Simulation summary

Task: estimate the r²SCAN result for CrHfN2 (I41/amd).
Answer: bulk modulus B0 237 GPa

Q: What does r²SCAN give for Mg3ScS4 (Cmmm)?
A: The bulk modulus B0 is 76 GPa.

Task: estimate the r2SCAN+rVV10 result for Ba7Bi2SbO2 (I4/mmm).
Answer: bulk modulus B0 38 GPa

Q: What does r²SCAN give for Zr5Si2Sb (I4/mcm)?
A: The bulk modulus B0 is 127 GPa.

Task: estimate the r2SCAN+rVV10 result for Y2SbSe (Pmmn).
Answer: bulk modulus B0 74 GPa

Task: estimate the r²SCAN result for Ca2IrAl3 (P63/mmc).
Answer: bulk modulus B0 84 GPa

Q: What does r²SCAN give for Ir2Pt (P-3m1)?
A: The bulk modulus B0 is 336 GPa.

Q: What does r2SCAN+rVV10 give for Y4BiP2 (Cmcm)?
A: The bulk modulus B0 is 74 GPa.

Q: What does r²SCAN give for NaB15 (I2_12_12_1)?
A: The bulk modulus B0 is 202 GPa.

Q: What does r²SCAN give for Ca2Au4Ga3Ge (P-4m2)?
A: The bulk modulus B0 is 84 GPa.

Q: What does r2SCAN+U give for hexagonal potassium hexafluoromanganate(IV)?
A: The bulk modulus B0 is 29 GPa.

Q: What does r2SCAN+rVV10 give for Ga3PTe3 (Cm)?
A: The bulk modulus B0 is 47 GPa.

Q: What does r²SCAN give for Zr2Pd2P3 (C2/m)?
A: The bulk modulus B0 is 146 GPa.

Task: estimate the r²SCAN result for Sc2MnFeSi2C (Cm).
Answer: bulk modulus B0 124 GPa

Task: estimate the r²SCAN result for ScNiRhZn (F-43m).
Answer: bulk modulus B0 153 GPa

Task: estimate the r²SCAN result for Y2NiIrB2N2 (P-4m2).
Answer: bulk modulus B0 210 GPa